Relaxed structures from a DFT study of a neutral Sb atom on Si's site in clean Si(001)-2×1, strained by +1.5% in its plane

They can include metastable forms and reference structures, such as a clean host or a free molecule. Learned potentials proposed many of the starting structures, and made any amorphous part.

A slab (H32SbSi223, net moment 1 μB), relaxed in r2SCAN+rVV10 with the first 64 atoms held:
256
Lattice="15.6054 0 0 0 15.6054 0 0 0 30" pbc="T T F"
H 1.144 1.951 6
H 2.758 1.951 6
H 5.045 1.951 6
H 6.659 1.951 6
H 8.946 1.951 6
H 10.56 1.951 6
H 12.848 1.951 6
H 14.462 1.951 6
H 1.144 5.852 6
H 2.758 5.852 6
H 5.045 5.852 6
H 6.659 5.852 6
H 8.946 5.852 6
H 10.56 5.852 6
H 12.848 5.852 6
H 14.462 5.852 6
H 1.144 9.753 6
H 2.758 9.753 6
H 5.045 9.753 6
H 6.659 9.753 6
H 8.946 9.753 6
H 10.56 9.753 6
H 12.848 9.753 6
H 14.462 9.753 6
H 1.144 13.655 6
H 2.758 13.655 6
H 5.045 13.655 6
H 6.659 13.655 6
H 8.946 13.655 6
H 10.56 13.655 6
H 12.848 13.655 6
H 14.462 13.655 6
Si 0 1.951 6.955
Si 3.901 1.951 6.955
Si 7.803 1.951 6.955
Si 11.704 1.951 6.955
Si 0 5.852 6.955
Si 3.901 5.852 6.955
Si 7.803 5.852 6.955
Si 11.704 5.852 6.955
Si 0 9.753 6.955
Si 3.901 9.753 6.955
Si 7.803 9.753 6.955
Si 11.704 9.753 6.955
Si 0 13.655 6.955
Si 3.901 13.655 6.955
Si 7.803 13.655 6.955
Si 11.704 13.655 6.955
Si 0 0 8.3
Si 3.901 0 8.3
Si 7.803 0 8.3
Si 11.704 0 8.3
Si 0 3.901 8.3
Si 3.901 3.901 8.3
Si 7.803 3.901 8.3
Si 11.704 3.901 8.3
Si 0 7.803 8.3
Si 3.901 7.803 8.3
Si 7.803 7.803 8.3
Si 11.704 7.803 8.3
Si 0 11.704 8.3
Si 3.901 11.704 8.3
Si 7.803 11.704 8.3
Si 11.704 11.704 8.3
Si 1.951 0 9.639
Si 5.852 0 9.646
Si 9.754 0 9.638
Si 13.654 0 9.646
Si 1.951 3.901 9.639
Si 5.852 3.901 9.646
Si 9.753 3.901 9.639
Si 13.654 3.901 9.646
Si 1.951 7.803 9.639
Si 5.852 7.803 9.646
Si 9.754 7.803 9.639
Si 13.655 7.803 9.646
Si 1.951 11.704 9.639
Si 5.852 11.704 9.646
Si 9.753 11.704 9.639
Si 13.654 11.704 9.646
Si 1.951 1.951 10.98
Si 5.853 1.951 10.992
Si 9.753 1.951 10.979
Si 13.654 1.951 10.993
Si 1.951 5.852 10.979
Si 5.853 5.852 10.992
Si 9.753 5.852 10.978
Si 13.654 5.852 10.993
Si 1.951 9.754 10.98
Si 5.853 9.753 10.992
Si 9.753 9.753 10.979
Si 13.654 9.753 10.993
Si 1.951 13.654 10.979
Si 5.853 13.655 10.992
Si 9.753 13.655 10.978
Si 13.653 13.655 10.992
Si 7.811 1.95 12.329
Si 0.008 1.95 12.329
Si 3.895 1.951 12.329
Si 11.695 1.951 12.33
Si 0.008 5.852 12.328
Si 3.894 5.852 12.329
Si 7.811 5.852 12.329
Si 11.695 5.852 12.329
Si 0.008 9.753 12.329
Si 3.895 9.754 12.329
Si 7.811 9.753 12.329
Si 11.695 9.754 12.33
Si 0.007 13.654 12.327
Si 3.895 13.655 12.329
Si 7.811 13.655 12.329
Si 11.694 13.655 12.329
Si 3.89 0 13.672
Si 7.812 -0.001 13.674
Si 11.687 0 13.672
Si 0.014 3.902 13.672
Si 3.895 3.902 13.674
Si 7.82 3.901 13.672
Si 11.694 3.902 13.674
Si 0.008 7.802 13.673
Si 3.888 7.803 13.672
Si 7.812 7.802 13.674
Si 11.687 7.803 13.672
Si 0.013 11.705 13.672
Si 3.895 11.704 13.674
Si 7.819 11.704 13.672
Si 11.693 11.705 13.674
Si 0.009 15.603 13.671
Si 5.85 0 14.994
Si 9.748 -0.001 15.045
Si 1.955 3.901 15.04
Si 5.86 3.901 14.991
Si 9.757 3.901 15.045
Si 13.658 3.901 14.991
Si 1.948 7.803 15.04
Si 5.848 7.803 14.992
Si 9.748 7.803 15.045
Si 13.648 7.803 14.989
Si 1.954 11.707 15.038
Si 5.86 11.706 14.992
Si 9.755 11.705 15.046
Si 13.656 11.705 14.99
Si 1.949 15.603 15.038
Si 13.649 15.602 14.987
Si 13.655 1.947 16.318
Si 5.858 1.952 16.326
Si 5.855 5.852 16.324
Si 13.651 5.854 16.322
Si 5.854 9.754 16.324
Si 13.649 9.752 16.321
Si 5.858 13.655 16.328
Si 13.653 13.655 16.323
Si 1.95 1.948 16.39
Si 9.753 1.95 16.401
Si 1.951 5.852 16.395
Si 9.753 5.852 16.401
Si 1.946 9.757 16.39
Si 9.75 9.753 16.401
Si 1.956 13.655 16.396
Si 9.752 13.655 16.403
Si 3.94 1.944 17.695
Si 11.747 1.943 17.701
Si 15.567 1.945 17.696
Si 7.766 1.95 17.714
Si 3.942 5.851 17.701
Si 7.764 5.853 17.71
Si 11.742 5.853 17.709
Si 15.565 5.853 17.699
Si 3.935 9.765 17.694
Si 7.762 9.755 17.712
Si 11.739 9.754 17.707
Si 15.561 9.754 17.696
Si 3.946 13.655 17.707
Si 7.766 13.658 17.716
Si 11.742 13.654 17.707
Si 15.57 13.655 17.696
Si 3.992 0.002 19.047
Si 3.926 3.893 19.037
Si 11.747 3.894 19.04
Si 15.524 3.897 19.033
Si 3.965 7.814 19.027
Si 15.561 7.805 19.041
Si 15.527 11.705 19.036
Si 15.58 15.602 19.043
Si 7.778 0.003 19.065
Si 7.735 3.905 19.058
Si 7.767 7.801 19.056
Si 11.771 7.804 19.056
Si 3.937 11.705 19.054
Si 7.728 11.704 19.058
Si 11.736 11.703 19.051
Si 11.782 15.603 19.051
Si 9.79 0.003 20.293
Si 1.914 3.894 20.26
Si 9.745 3.88 20.276
Si 1.97 7.808 20.255
Si 9.771 7.818 20.297
Si 1.917 11.705 20.265
Si 9.729 11.708 20.282
Si 1.991 15.603 20.262
Si 5.886 0.006 20.52
Si 5.814 3.874 20.498
Si 13.634 3.895 20.502
Si 5.86 7.836 20.489
Si 13.676 7.804 20.511
Si 5.826 11.71 20.519
Si 13.633 11.708 20.499
Si 13.692 15.597 20.5
Si 9.855 5.837 21.548
Si 1.959 1.947 21.578
Si 9.782 1.95 21.611
Si 1.914 5.853 21.557
Si 1.948 9.753 21.576
Si 9.762 9.767 21.61
Si 1.955 13.654 21.58
Si 9.761 13.654 21.594
Si 5.68 5.864 21.81
Si 5.867 1.949 21.93
Si 13.672 1.941 21.882
Si 13.654 5.844 21.892
Si 5.846 9.76 21.918
Si 13.661 9.763 21.888
Si 13.662 13.65 21.894
Si 5.858 13.662 21.911
Si 3.783 1.846 23.126
Si 11.629 1.833 23.116
Si 0.125 2.043 23.106
Si 7.955 2.022 23.134
Si 0.107 5.75 23.108
Si 11.607 5.919 23.136
Si 3.702 5.962 23.119
Si 3.769 9.651 23.119
Si 11.609 9.679 23.121
Si 0.117 9.859 23.112
Si 7.919 9.933 23.132
Si 0.122 13.552 23.113
Si 7.93 13.563 23.118
Si 11.6 13.745 23.113
Si 3.783 13.759 23.119
Sb 7.878 5.753 23.233
Si 2.873 3.888 23.843
Si 0.98 7.805 23.844
Si 2.898 11.709 23.843
Si 10.714 11.715 23.835
Si 1 15.601 23.845
Si 8.833 15.586 23.81
Si 10.785 3.855 23.875
Si 8.927 7.997 23.895
Si 0.649 3.897 24.519
Si 3.205 7.811 24.545
Si 11.139 7.815 24.549
Si 0.673 11.705 24.525
Si 3.224 15.603 24.535
Si 11.051 15.592 24.522
Si 8.489 11.749 24.558
Si 8.587 3.698 24.752

A slab (H32SbSi223, net moment 1 μB), relaxed in r2SCAN+rVV10 with the first 64 atoms held:
256
Lattice="15.6054 0 0 0 15.6054 0 0 0 30" pbc="T T F"
H 1.144 1.951 6
H 2.758 1.951 6
H 5.045 1.951 6
H 6.659 1.951 6
H 8.946 1.951 6
H 10.56 1.951 6
H 12.848 1.951 6
H 14.462 1.951 6
H 1.144 5.852 6
H 2.758 5.852 6
H 5.045 5.852 6
H 6.659 5.852 6
H 8.946 5.852 6
H 10.56 5.852 6
H 12.848 5.852 6
H 14.462 5.852 6
H 1.144 9.753 6
H 2.758 9.753 6
H 5.045 9.753 6
H 6.659 9.753 6
H 8.946 9.753 6
H 10.56 9.753 6
H 12.848 9.753 6
H 14.462 9.753 6
H 1.144 13.655 6
H 2.758 13.655 6
H 5.045 13.655 6
H 6.659 13.655 6
H 8.946 13.655 6
H 10.56 13.655 6
H 12.848 13.655 6
H 14.462 13.655 6
Si 0 1.951 6.955
Si 3.901 1.951 6.955
Si 7.803 1.951 6.955
Si 11.704 1.951 6.955
Si 0 5.852 6.955
Si 3.901 5.852 6.955
Si 7.803 5.852 6.955
Si 11.704 5.852 6.955
Si 0 9.753 6.955
Si 3.901 9.753 6.955
Si 7.803 9.753 6.955
Si 11.704 9.753 6.955
Si 0 13.655 6.955
Si 3.901 13.655 6.955
Si 7.803 13.655 6.955
Si 11.704 13.655 6.955
Si 0 0 8.3
Si 3.901 0 8.3
Si 7.803 0 8.3
Si 11.704 0 8.3
Si 0 3.901 8.3
Si 3.901 3.901 8.3
Si 7.803 3.901 8.3
Si 11.704 3.901 8.3
Si 0 7.803 8.3
Si 3.901 7.803 8.3
Si 7.803 7.803 8.3
Si 11.704 7.803 8.3
Si 0 11.704 8.3
Si 3.901 11.704 8.3
Si 7.803 11.704 8.3
Si 11.704 11.704 8.3
Si 1.951 0 9.639
Si 5.852 0 9.646
Si 9.754 0 9.638
Si 13.655 0 9.646
Si 1.95 3.901 9.639
Si 5.852 3.901 9.646
Si 9.753 3.901 9.639
Si 13.655 3.901 9.646
Si 1.951 7.802 9.639
Si 5.852 7.803 9.646
Si 9.754 7.803 9.639
Si 13.655 7.803 9.646
Si 1.951 11.704 9.639
Si 5.852 11.704 9.646
Si 9.753 11.704 9.639
Si 13.654 11.704 9.646
Si 1.951 1.951 10.98
Si 5.852 1.951 10.992
Si 9.754 1.951 10.979
Si 13.655 1.951 10.993
Si 1.951 5.852 10.98
Si 5.852 5.852 10.992
Si 9.754 5.852 10.979
Si 13.655 5.852 10.993
Si 1.951 9.753 10.979
Si 5.852 9.753 10.992
Si 9.753 9.753 10.978
Si 13.655 9.753 10.992
Si 1.951 13.655 10.979
Si 5.852 13.655 10.992
Si 9.753 13.655 10.978
Si 13.654 13.655 10.992
Si 0.008 1.95 12.331
Si 7.811 1.95 12.329
Si 3.894 1.951 12.33
Si 11.696 1.951 12.33
Si 0.008 5.852 12.33
Si 3.894 5.852 12.329
Si 7.811 5.852 12.329
Si 11.696 5.852 12.329
Si 0.008 9.753 12.329
Si 3.894 9.753 12.329
Si 7.811 9.753 12.328
Si 11.696 9.754 12.329
Si 0.007 13.655 12.327
Si 3.894 13.655 12.329
Si 7.811 13.655 12.328
Si 11.695 13.655 12.328
Si 3.889 0.001 13.674
Si 7.812 -0.001 13.673
Si 11.69 0 13.673
Si 0.015 3.901 13.673
Si 3.893 3.902 13.674
Si 7.818 3.901 13.672
Si 11.696 3.902 13.674
Si 0.009 7.803 13.674
Si 3.887 7.802 13.673
Si 7.812 7.802 13.673
Si 11.69 7.803 13.672
Si 0.012 11.705 13.671
Si 3.891 11.704 13.672
Si 7.816 11.704 13.67
Si 11.693 11.705 13.672
Si 0.009 15.603 13.673
Si 5.85 -0.001 14.994
Si 9.75 -0.001 15.042
Si 1.955 3.901 15.043
Si 5.858 3.901 14.992
Si 9.757 3.901 15.042
Si 13.659 3.902 14.992
Si 1.948 7.804 15.042
Si 5.849 7.802 14.992
Si 9.75 7.804 15.042
Si 13.65 7.804 14.991
Si 1.951 11.706 15.04
Si 5.855 11.704 14.988
Si 9.754 11.704 15.041
Si 13.656 11.705 14.99
Si 1.949 15.603 15.041
Si 13.65 15.603 14.991
Si 13.66 1.949 16.322
Si 5.855 1.952 16.327
Si 5.854 5.851 16.325
Si 13.659 5.854 16.324
Si 5.847 9.755 16.322
Si 13.652 9.755 16.324
Si 5.849 13.652 16.324
Si 13.655 13.654 16.326
Si 1.949 1.947 16.394
Si 9.757 1.95 16.397
Si 1.951 5.853 16.397
Si 9.758 5.852 16.397
Si 1.943 9.757 16.393
Si 9.751 9.754 16.397
Si 1.952 13.654 16.398
Si 9.751 13.654 16.398
Si 3.938 1.941 17.699
Si 7.77 1.948 17.708
Si 11.748 1.948 17.701
Si 15.569 1.948 17.705
Si 3.942 5.853 17.704
Si 7.769 5.853 17.704
Si 11.747 5.853 17.704
Si 15.569 5.853 17.707
Si 3.932 9.766 17.697
Si 7.758 9.757 17.701
Si 11.739 9.756 17.705
Si 15.562 9.755 17.704
Si 3.941 13.648 17.708
Si 7.76 13.652 17.702
Si 11.739 13.653 17.705
Si 15.569 13.657 17.704
Si 11.783 -0.001 19.047
Si 15.576 -0.001 19.049
Si 3.917 3.892 19.035
Si 11.762 3.899 19.042
Si 15.539 3.9 19.046
Si 3.947 7.816 19.031
Si 7.761 7.806 19.045
Si 11.78 7.805 19.048
Si 15.564 7.805 19.047
Si 15.542 11.706 19.045
Si 3.967 15.599 19.048
Si 7.764 15.599 19.049
Si 7.744 3.905 19.051
Si 3.931 11.703 19.061
Si 7.72 11.703 19.05
Si 11.741 11.704 19.055
Si 1.925 3.896 20.287
Si 9.755 3.89 20.275
Si 1.961 7.811 20.279
Si 9.772 7.823 20.273
Si 1.925 11.705 20.292
Si 9.72 11.707 20.272
Si 1.975 15.601 20.284
Si 9.776 15.591 20.268
Si 5.82 3.876 20.478
Si 13.646 3.9 20.51
Si 5.854 7.842 20.479
Si 13.677 7.802 20.514
Si 5.827 11.706 20.52
Si 13.642 11.71 20.5
Si 5.873 15.591 20.504
Si 13.685 15.604 20.506
Si 9.879 5.857 21.544
Si 1.953 1.944 21.591
Si 9.826 1.936 21.585
Si 1.914 5.857 21.573
Si 1.952 9.753 21.596
Si 9.77 9.765 21.601
Si 9.765 13.649 21.596
Si 1.957 13.655 21.597
Si 5.637 5.86 21.777
Si 5.81 1.942 21.886
Si 13.674 1.945 21.893
Si 13.662 5.852 21.905
Si 5.834 9.758 21.921
Si 13.687 9.763 21.883
Si 5.844 13.653 21.916
Si 13.683 13.654 21.892
Si 3.765 1.841 23.135
Si 7.905 1.859 23.066
Si 11.616 1.917 23.122
Si 0.126 2.037 23.114
Si 0.113 5.761 23.118
Si 11.604 5.869 23.143
Si 3.696 5.966 23.129
Si 3.767 9.654 23.135
Si 11.631 9.683 23.107
Si 0.127 9.854 23.126
Si 7.918 9.943 23.13
Si 7.922 13.531 23.125
Si 0.132 13.556 23.124
Si 11.62 13.747 23.107
Si 3.778 13.752 23.13
Sb 7.842 5.863 23.221
Si 2.889 3.891 23.821
Si 0.985 7.806 23.837
Si 2.907 11.706 23.838
Si 8.91 15.508 23.825
Si 0.998 15.601 23.836
Si 9.083 3.682 23.885
Si 9.021 8.061 23.911
Si 10.734 11.716 23.855
Si 11.114 0.012 24.491
Si 0.67 3.898 24.511
Si 11.266 3.882 24.452
Si 11.215 7.807 24.526
Si 0.681 11.705 24.534
Si 3.223 15.597 24.549
Si 3.21 7.813 24.564
Si 8.502 11.737 24.563

A slab (H32SbSi223, net moment 1 μB), relaxed in r2SCAN+rVV10 with the first 64 atoms held:
256
Lattice="15.6054 0 0 0 15.6054 0 0 0 30" pbc="T T F"
H 1.144 1.951 6
H 2.758 1.951 6
H 5.045 1.951 6
H 6.659 1.951 6
H 8.946 1.951 6
H 10.56 1.951 6
H 12.848 1.951 6
H 14.462 1.951 6
H 1.144 5.852 6
H 2.758 5.852 6
H 5.045 5.852 6
H 6.659 5.852 6
H 8.946 5.852 6
H 10.56 5.852 6
H 12.848 5.852 6
H 14.462 5.852 6
H 1.144 9.753 6
H 2.758 9.753 6
H 5.045 9.753 6
H 6.659 9.753 6
H 8.946 9.753 6
H 10.56 9.753 6
H 12.848 9.753 6
H 14.462 9.753 6
H 1.144 13.655 6
H 2.758 13.655 6
H 5.045 13.655 6
H 6.659 13.655 6
H 8.946 13.655 6
H 10.56 13.655 6
H 12.848 13.655 6
H 14.462 13.655 6
Si 0 1.951 6.955
Si 3.901 1.951 6.955
Si 7.803 1.951 6.955
Si 11.704 1.951 6.955
Si 0 5.852 6.955
Si 3.901 5.852 6.955
Si 7.803 5.852 6.955
Si 11.704 5.852 6.955
Si 0 9.753 6.955
Si 3.901 9.753 6.955
Si 7.803 9.753 6.955
Si 11.704 9.753 6.955
Si 0 13.655 6.955
Si 3.901 13.655 6.955
Si 7.803 13.655 6.955
Si 11.704 13.655 6.955
Si 0 0 8.3
Si 3.901 0 8.3
Si 7.803 0 8.3
Si 11.704 0 8.3
Si 0 3.901 8.3
Si 3.901 3.901 8.3
Si 7.803 3.901 8.3
Si 11.704 3.901 8.3
Si 0 7.803 8.3
Si 3.901 7.803 8.3
Si 7.803 7.803 8.3
Si 11.704 7.803 8.3
Si 0 11.704 8.3
Si 3.901 11.704 8.3
Si 7.803 11.704 8.3
Si 11.704 11.704 8.3
Si 1.951 0 9.639
Si 5.852 0 9.646
Si 9.754 0 9.639
Si 13.654 0 9.646
Si 1.951 3.901 9.639
Si 5.852 3.901 9.646
Si 9.753 3.901 9.639
Si 13.654 3.901 9.646
Si 1.951 7.803 9.639
Si 5.852 7.803 9.646
Si 9.754 7.803 9.639
Si 13.655 7.803 9.646
Si 1.951 11.704 9.639
Si 5.852 11.704 9.646
Si 9.753 11.704 9.639
Si 13.654 11.704 9.646
Si 1.951 1.951 10.979
Si 5.853 1.951 10.992
Si 9.753 1.951 10.979
Si 13.655 1.95 10.993
Si 1.951 5.852 10.978
Si 5.852 5.852 10.993
Si 9.753 5.852 10.978
Si 13.654 5.852 10.992
Si 1.951 9.754 10.979
Si 5.852 9.753 10.993
Si 9.753 9.753 10.979
Si 13.654 9.753 10.993
Si 1.952 13.655 10.979
Si 5.853 13.655 10.993
Si 9.753 13.655 10.978
Si 13.653 13.655 10.992
Si 7.811 1.95 12.33
Si 0.009 1.95 12.329
Si 3.894 1.951 12.329
Si 11.695 1.951 12.329
Si 0.008 5.852 12.328
Si 3.893 5.851 12.329
Si 7.811 5.851 12.33
Si 11.695 5.851 12.329
Si 0.008 9.754 12.329
Si 3.894 9.754 12.329
Si 7.811 9.753 12.33
Si 11.695 9.754 12.329
Si 0.007 13.654 12.327
Si 3.895 13.656 12.33
Si 7.811 13.655 12.329
Si 11.694 13.655 12.329
Si 3.892 0.001 13.674
Si 7.813 0 13.674
Si 11.688 0 13.673
Si 0.014 3.902 13.672
Si 3.893 3.9 13.674
Si 7.819 3.901 13.673
Si 11.694 3.901 13.674
Si 0.009 7.802 13.671
Si 3.886 7.803 13.672
Si 7.811 7.802 13.674
Si 11.686 7.803 13.671
Si 0.012 11.705 13.672
Si 3.893 11.706 13.673
Si 7.818 11.704 13.673
Si 11.693 11.705 13.674
Si 0.012 15.604 13.67
Si 1.951 -0.001 15.04
Si 5.853 0.001 14.996
Si 9.75 0 15.046
Si 13.653 -0.001 14.984
Si 1.953 3.901 15.042
Si 5.858 3.899 14.99
Si 9.757 3.9 15.046
Si 13.658 3.901 14.991
Si 1.947 7.803 15.041
Si 5.847 7.802 14.99
Si 9.748 7.802 15.044
Si 13.649 7.802 14.986
Si 1.952 11.707 15.04
Si 5.857 11.706 14.99
Si 9.755 11.705 15.046
Si 13.656 11.705 14.991
Si 13.658 1.946 16.318
Si 5.86 1.953 16.329
Si 5.85 5.849 16.321
Si 13.651 5.854 16.321
Si 5.849 9.755 16.32
Si 13.648 9.751 16.32
Si 5.859 13.654 16.328
Si 13.656 13.659 16.321
Si 1.951 1.948 16.395
Si 9.756 1.95 16.404
Si 1.949 5.852 16.396
Si 9.752 5.851 16.4
Si 1.944 9.757 16.391
Si 9.748 9.753 16.399
Si 1.958 13.656 16.398
Si 9.755 13.655 16.403
Si 3.942 1.946 17.699
Si 11.752 1.942 17.702
Si 15.566 1.945 17.7
Si 7.77 1.952 17.72
Si 7.759 5.85 17.705
Si 3.94 5.85 17.702
Si 11.742 5.85 17.707
Si 15.562 5.853 17.701
Si 3.933 9.763 17.694
Si 7.756 9.754 17.705
Si 11.739 9.752 17.705
Si 15.559 9.755 17.698
Si 3.948 13.652 17.708
Si 7.767 13.655 17.714
Si 11.748 13.661 17.705
Si 15.571 13.663 17.697
Si 3.989 0 19.047
Si 3.931 3.895 19.042
Si 11.752 3.892 19.04
Si 15.526 3.898 19.036
Si 3.963 7.812 19.029
Si 7.752 7.8 19.044
Si 15.559 7.805 19.044
Si 11.745 11.708 19.039
Si 15.534 11.71 19.031
Si 7.778 -0.001 19.065
Si 11.781 0.001 19.058
Si 15.574 0 19.054
Si 7.738 3.91 19.063
Si 11.765 7.801 19.053
Si 3.946 11.701 19.056
Si 7.731 11.699 19.054
Si 1.989 0.001 20.267
Si 9.788 0.008 20.296
Si 1.916 3.895 20.26
Si 9.754 3.881 20.276
Si 1.968 7.809 20.259
Si 9.755 7.808 20.278
Si 1.923 11.707 20.261
Si 9.741 11.7 20.267
Si 5.882 0.004 20.518
Si 13.684 0.002 20.516
Si 5.819 3.878 20.507
Si 13.637 3.891 20.504
Si 5.852 7.833 20.494
Si 13.667 7.8 20.51
Si 5.836 11.695 20.526
Si 13.639 11.719 20.489
Si 1.959 1.951 21.584
Si 9.774 1.951 21.619
Si 9.812 5.843 21.553
Si 1.916 5.853 21.561
Si 1.953 9.757 21.575
Si 9.708 9.758 21.586
Si 9.751 13.647 21.589
Si 1.955 13.654 21.579
Si 5.707 5.864 21.83
Si 5.87 1.946 21.926
Si 13.658 1.951 21.909
Si 13.663 5.843 21.893
Si 5.872 9.749 21.935
Si 13.685 9.77 21.869
Si 5.854 13.656 21.904
Si 13.66 13.651 21.902
Si 3.788 1.849 23.126
Si 11.595 1.885 23.12
Si 7.944 2.046 23.148
Si 0.124 2.055 23.114
Si 0.112 5.743 23.117
Si 11.608 5.8 23.128
Si 3.711 5.96 23.115
Si 3.78 9.653 23.116
Si 11.622 9.778 23.074
Si 0.127 9.867 23.114
Si 0.125 13.554 23.114
Si 7.92 13.552 23.116
Si 3.784 13.756 23.119
Si 11.591 13.757 23.12
Si 7.955 9.776 23.153
Sb 7.894 5.804 23.266
Si 1.003 0.002 23.841
Si 0.982 7.805 23.837
Si 2.902 11.706 23.846
Si 10.632 11.752 23.841
Si 8.8 15.595 23.822
Si 2.887 3.889 23.854
Si 10.65 7.814 23.865
Si 10.794 3.843 24.136
Si 11.02 0.009 24.472
Si 0.662 3.898 24.537
Si 3.201 7.812 24.531
Si 0.676 11.71 24.533
Si 8.424 11.69 24.506
Si 3.226 15.604 24.53
Si 8.471 7.965 24.641
Si 8.487 3.73 24.793
